Computed values

Experimentally, unstrained SnTe (rock salt, Fm-3m) has a zone-centre TO phonon of 3.2 meV (4 K). Calculations on rock-salt SnTe in Fm-3m, No. 225 (+2% (111) biaxial strain, out-of-plane dimension fixed) with DFT-PBEsol (remark: doubtful: the k-mesh, or the interpolation on it, may be too coarse; without LO-TO splitting) yield a highest zone-center phonon of 13 cm-1.
With rMGGAC, we obtain for Al3P2As in Imm2, No. 44 (remark: doubtful) an electron effective mass of 0.33 m_e.
With DFT (LDA), we obtain for TaWCr2 in Fm-3m a volume of 14 Å³/atom.
Calculations on LiAu3Hf2 in P4mm, No. 99 with DFT-r2SCAN yield a volume of 18 Å³/atom.
With DFT-PBEsol, we obtain for ThK2Sb2 in P-3m1, No. 164 an elastic constant C33 of 16.67 GPa, an elastic constant C44 of 13.83 GPa, a Poisson's ratio (Hill average) of 0.233, a longitudinal speed of sound in a polycrystal of 2.657 km/s, a transverse speed of sound in a polycrystal of 1.568 km/s and an elastic Debye temperature of 155.3 K.
Calculations on ThAg2Na2S4 in C2/m, No. 12 with DFT-PBEsol yield a volume of 22 Å³/atom.
With r2SCAN+D3(BJ), we obtain for InS in I4/mmm, No. 139 an energy relative to the Pnnm structure of 26.58 meV/atom.
Calculations on AgSrO2 in P4/mmm, No. 123 (uniaxial strain ε = +0.8% along [001]) with DFT-PBEsol (remark: without LO-TO splitting) yield a highest zone-center phonon of 566 cm-1.
With TASK, we obtain for AlIn2YN4 in Cmmm, No. 65 an electron effective mass of 0.16 m_e.
With DFT-PBEsol, we obtain for GaAgSi5 in P4/mmm, No. 123 a density of states within about 0.2 eV of the Fermi level of 0.370 states/eV per atom.
With DFT-r2SCAN, we obtain for HgRbP in P4/nmm, No. 129 a density of 6.192 g/cm³, a mean distance to the nearest neighbour of 3.008 Å, a lattice constant a of 4.599 Å, a lattice constant c of 8.041 Å and a mean distance from the Hg site to its 4 nearest neighbours of 2.777 Å.
With DFT-r2SCAN, we obtain for Pd2AuSbSn in P3m1, No. 156 a density of states within about 0.2 eV of the Fermi level of 0.364 states/eV per atom, a Drude plasma energy (mean over directions) of 5.437 eV, a Drude plasma energy (in the basal plane) of 5.599 eV, a Drude plasma energy (along c) of 5.096 eV, a resistivity times mean free path, ρλ (mean over directions) of 13.27 10⁻¹⁶ Ω m² and a resistivity times mean free path, ρλ (in the basal plane) of 12.64 10⁻¹⁶ Ω m².
Calculations on BeCd2O3 in Imm2 (-0.8% biaxial strain in the (001) plane) with DFT-r2SCAN yield a calculated band gap of 0.9 eV.
Calculations on Cd3MnSe4 in P-42m, No. 111 with N12 yield an electron effective mass of 0.12 m_e.
With GW (G0W0@r2SCAN), we obtain for Ga2Mg2CaN4 in Cm, No. 8 (lattice fixed to that of CaMg2Al2N4) a calculated band gap of 3.2 eV.
Calculations on AlZn2Cd3 in Cmmm, No. 65 with DFT-HSE06 (remark: without LO-TO splitting) yield a highest zone-center phonon of 187 cm-1.
With HSE06+D3(BJ), we obtain for Nb2CSTe in Cm, No. 8 a calculated band gap of 0.0 eV.
Calculations on 1T-CoTe2 with DFT-PBEsol yield a resistivity at 300 K of 23 μΩ cm.
Calculations on Mg3MoAs4 in Pmn21 with vdW-DF2 yield a formation energy of -0.4 eV/atom.
With DFT-r2SCAN, we obtain for TiV5 in P-3m1 a density of states within about 0.2 eV of the Fermi level of 1.673 states/eV per atom, a Drude plasma energy (mean over directions) of 5.318 eV, a Drude plasma energy (in the basal plane) of 5.131 eV, a Drude plasma energy (along c) of 5.673 eV and a resistivity times mean free path, ρλ (along c) of 4.890 10⁻¹⁶ Ω m².
Calculations on Hg5Se3Te2 in C2/m, No. 12 with DFT-PBEsol yield a volume of 25 Å³/atom.
Calculations on Ag5ZrO3 in P31m, No. 157 with vdW-DF yield a formation energy of -1.0 eV/atom.
Calculations on PbAg2SrS4 in I-42m, No. 121 (uniaxial strain ε = +1.5% along [100]) with DFT-PBEsol yield a lowest optical phonon at the zone centre (negative if imaginary) of 53.79 cm⁻¹.
Calculations on Sn2Zr in Cmcm, No. 63 with SOGGA yield a volume of 22 Å³/atom.